According to r2SCAN, C1 (CaF2-type) NiSi2 with Ti substituted on Ni sites at the Σ11 (113)[1-10] symmetric tilt grain boundary (segregation site: most open Ni, boundary area per solute atom = 0.72 nm²) (remark: not checked against measurements) has a segregation energy from its most stable form, off the lattice sites beside an empty Ni site, in bulk NiSi2 (negative if bound) of -0.41 eV.